| compound | symmetry | system | method | remark | result |
|---|---|---|---|---|---|
| tetragonal Fe2 Pd1 Rh1 | P4/mmm, No. 123 | Pt substitutional on Pd (Pt_Pd), 1 in 8 | HSE06 | - | DOS near E_F (about ±0.4 eV) 0.343 states/eV per atom; total spin magnetic moment of the cell 0.000 μ_B; highest spin moment of any atom 3.648 μ_B |
| tetragonal Cu2 La1 P2(100) surface | I4/mmm, No. 139 | 5.8 Å film | r2SCAN+SOC | - | surface energy per unit area 1.4 J m-2 |
| Zn3S2Se | P-4m2 | Br substituting for S (site 2 of 2), 1 in 16 | PET-OMat-S (machine-learned potential) | - | ΔE_sub 0.7 eV |
| monoclinic ordered MoSSe0.5Te0.5 | C2/m, No. 12 | - | MACE-MPA-0+D3(BJ) (machine-learned potential) | without LO-TO splitting | highest optical phonon frequency at Γ 411 cm-1 |
| MgCd2SSe2 | Immm | neutral Cd vacancy, 30-atom cell, from the pure elements | WC | doubtful: it includes the strain energy of another functional's geometry | E_form 2.4 eV |
| orthorhombic Ag1 Pd3 | Cmmm, No. 65 | - | LDA | - | DOS near E_F (about ±0.4 eV) 1.152 states/eV per atom |
| hexagonal Al1 Cu3 Ti2(10-10) surface | P6_3/mmc, No. 194 | 12.8 Å film | EAM (force field) | - | surface energy per unit area 1.5 J m-2 |
| monoclinic Cd3 Ga2 La2 | C2/m, No. 12 | - | HSE12 | - | volume 25 A^3/atom |
| orthorhombic Au4 In3 Mg1 Sr2 | C222, No. 21 | - | r2SCAN+SOC | - | DOS near E_F (about ±0.4 eV) 0.470 states/eV per atom |
| PdCuAsO | P4/nmm | (100) surface, 5.8 Å film | LDA | - | E_vac − E_F 5.2 eV |
| rhombohedral Cl6 Nb1 Rb1(11-20) surface | R-3m, No. 166 | 9.6 Å film | HSE12s | - | calculated VBM–CBM gap 3.5 eV |
| Rb2NiF4 | I4/mmm | - | N12 | - | calculated max. energy gap near E_F 2.585 eV; calculated energy gap between occupied and unoccupied states 1.646 eV |